## Mg2Rh2As in P4/mbm
DFT-r2SCAN results
unscreened Drude plasma energy: 4.47 eV
minimum Drude plasma frequency over polarization directions: 4.02 eV
ħω of the lowest plasmon: 13.97 eV
solar energy absorption of an opaque layer: 45 %
daylight transmission at 10 nm thickness: 28 %
width of the hyperbolic region: 0.00 eV

## intermetallic SrMg2Zn2In2 in R-3m
DFT-r2SCAN results
number of electrons in occupied 3d states per Zn atom: 10
occupied Zn 3d band center relative to the Fermi level: -7.64 eV
number of electrons in occupied 5s states per In atom: 1.6
occupied In 5s band center relative to the Fermi level: -6.00 eV
number of electrons in occupied 5p states per In atom: 3.8
occupied In 5p band center relative to the Fermi level: -2.23 eV